DFT results

According to HSE06 on r2SCAN+rVV10 geometries, B3-type ZnO with Mn at 16.7% cation-site occupancy (unstressed, disorder represented by a single Zn$_{40}$Mn$_8$O$_{48}$ quasirandom cell) (remark: not checked against measurements; an electronic state is unsure) has a highest filled level relative to the wurtzite phase's (aligned at the anions) of 0.00 eV and a lowest empty level relative to the wurtzite phase's (aligned at the anions) of -0.11 eV.
At the HSE06 on r2SCAN+rVV10 geometries level, tetragonal P42/nmc Hf$_{0.5}$Zr$_{0.5}$O$_2$ with Gd substituting 12.5% of the cation sites and F substituting 6.25% of the anion sites (unstressed, disorder represented by a single Hf$_{14}$Zr$_{14}$Gd$_4$O$_{60}$F$_4$ quasirandom cell) (remark: not checked against measurements; 4f levels left out) shows a highest filled level relative to the polar Pca21 phase's (aligned at the anions) of -0.06 eV and a lowest empty level relative to the polar Pca21 phase's (aligned at the anions) of -0.02 eV.